{"compound": "NbPt2Al3", "space_group": "P4/mmm", "method": "PET-OMat-S (machine-learned potential)", "lowest optical phonon at the zone centre (negative if imaginary) [cm⁻¹]": 50.67}
{"compound": "C3H3IN2O3", "space_group": "P2_1/m", "system": "at 4.5 GPa", "method": "MACE-MPA-0+D3(BJ) (machine-learned potential)", "lowest optical phonon at the zone centre (negative if imaginary) [cm⁻¹]": 52.14}
{"compound": "C14H10", "space_group": "P2_1", "system": "at 3 GPa", "method": "r2SCAN+D3(BJ)", "lowest optical phonon at the zone centre (negative if imaginary) [cm⁻¹]": 40.19}
{"compound": "Pb3Mg2S5", "space_group": "I4/mmm", "method": "DFT-PBEsol", "lowest optical phonon at the zone centre (negative if imaginary) [cm⁻¹]": -101.6}
{"compound": "PdAuAgIn", "space_group": "F-43m", "method": "MACE-MPA-0 (machine-learned potential)", "lowest optical phonon at the zone centre (negative if imaginary) [cm⁻¹]": 95.30}
{"compound": "AgBiSiSe4", "space_group": "I-4", "method": "PET-OMAD-S (machine-learned potential)", "lowest optical phonon at the zone centre (negative if imaginary) [cm⁻¹]": 31.65}
{"compound": "Pd2AuCuSn4", "space_group": "P-3m1", "method": "DFT-HSE06", "lowest optical phonon at the zone centre (negative if imaginary) [cm⁻¹]": 58.85}
{"compound": "Hf3Zr3PtNi", "space_group": "R3", "method": "DFT-PBEsol", "lowest optical phonon at the zone centre (negative if imaginary) [cm⁻¹]": 77.81}
{"compound": "MnFe2Ni", "space_group": "P4/mmm", "method": "MACE-MPA-0 (machine-learned potential)", "lowest optical phonon at the zone centre (negative if imaginary) [cm⁻¹]": 126.2}
{"compound": "Ti2CoSi2", "space_group": "P4/mbm", "method": "SevenNet-0 (machine-learned potential)", "lowest optical phonon at the zone centre (negative if imaginary) [cm⁻¹]": 86.66}
{"compound": "TaAl2O4", "space_group": "Imma", "method": "SevenNet-0 (machine-learned potential)", "lowest optical phonon at the zone centre (negative if imaginary) [cm⁻¹]": -35.40}
{"compound": "InTlCl6", "space_group": "R-3", "method": "SOGGA11", "lowest optical phonon at the zone centre (negative if imaginary) [cm⁻¹]": 51.00, "mean electronic relative permittivity": 4.135, "long-wavelength refractive index (mean over directions)": 2.033}
{"compound": "ZrV5Cr2", "space_group": "I4/mmm", "method": "DFT-PBEsol", "lowest optical phonon at the zone centre (negative if imaginary) [cm⁻¹]": 140.1}
{"compound": "AgCu4AuSn2", "space_group": "Pmm2", "method": "PET-OMat-S (machine-learned potential)", "lowest optical phonon at the zone centre (negative if imaginary) [cm⁻¹]": 48.44}
{"compound": "PbMgSeTe", "space_group": "P4mm", "method": "PET-OMat-S (machine-learned potential)", "lowest optical phonon at the zone centre (negative if imaginary) [cm⁻¹]": -100.2}
{"compound": "Mn2GaAl", "space_group": "P4/mmm", "method": "MACE-MPA-0 (machine-learned potential)", "lowest optical phonon at the zone centre (negative if imaginary) [cm⁻¹]": 150.2}
{"compound": "Cd5S3Te2", "space_group": "Imm2", "method": "PET-OMat-S (machine-learned potential)", "lowest optical phonon at the zone centre (negative if imaginary) [cm⁻¹]": 30.47}
{"compound": "MnZnF4", "space_group": "C2/c", "method": "DFT-PBEsol", "lowest optical phonon at the zone centre (negative if imaginary) [cm⁻¹]": -48.66}
{"compound": "PdHgF6", "space_group": "R-3", "method": "DFT-PBEsol", "lowest optical phonon at the zone centre (negative if imaginary) [cm⁻¹]": 105.5, "mean electronic relative permittivity": 4.276, "long-wavelength refractive index (mean over directions)": 2.068}
{"compound": "C2H6Cl2SO", "space_group": "P2_1", "method": "rVV10", "lowest optical phonon at the zone centre (negative if imaginary) [cm⁻¹]": 30.39}
{"compound": "carbon dioxide (CO2)", "space_group": "Cmce", "system": "at 2 GPa", "method": "DFT (LDA)", "lowest optical phonon at the zone centre (negative if imaginary) [cm⁻¹]": 98.18}
{"compound": "MoReGaC", "space_group": "P-3m1", "method": "PET-OMat-S (machine-learned potential)", "lowest optical phonon at the zone centre (negative if imaginary) [cm⁻¹]": 52.46}
{"compound": "CsRhS2", "space_group": "R-3m", "method": "DFT-r2SCAN", "lowest optical phonon at the zone centre (negative if imaginary) [cm⁻¹]": 66.42}
{"compound": "Ca2NbO4", "space_group": "I4/mmm", "method": "DFT-PBEsol", "lowest optical phonon at the zone centre (negative if imaginary) [cm⁻¹]": -64.19}
{"compound": "ScSe4", "space_group": "P4/mcc", "method": "DFT-PBEsol", "lowest optical phonon at the zone centre (negative if imaginary) [cm⁻¹]": 72.62}
{"compound": "MgLuCu2", "space_group": "P4/mmm", "method": "DFT-PBEsol", "lowest optical phonon at the zone centre (negative if imaginary) [cm⁻¹]": 111.4}
{"compound": "Fe2Cr3O12", "space_group": "P2_1/c", "method": "DFT-r2SCAN", "remark": "not the ground state", "lowest optical phonon at the zone centre (negative if imaginary) [cm⁻¹]": 55.83}
{"compound": "Na3VTe4", "space_group": "R3m", "method": "DFT-r2SCAN", "lowest optical phonon at the zone centre (negative if imaginary) [cm⁻¹]": 56.89}
{"compound": "FePdTi2", "space_group": "P4/mmm", "method": "MACE-MPA-0 (machine-learned potential)", "lowest optical phonon at the zone centre (negative if imaginary) [cm⁻¹]": 93.54}
{"compound": "Zr3CuAs", "space_group": "Cmcm", "method": "DFT-PBEsol", "lowest optical phonon at the zone centre (negative if imaginary) [cm⁻¹]": 49.03}
{"compound": "WTaPd4", "space_group": "P4/mmm", "method": "PET-OMat-S (machine-learned potential)", "lowest optical phonon at the zone centre (negative if imaginary) [cm⁻¹]": 58.13}
{"compound": "Co15AgSn4", "space_group": "P4/mmm", "method": "DFT-PBEsol", "lowest optical phonon at the zone centre (negative if imaginary) [cm⁻¹]": 52.92}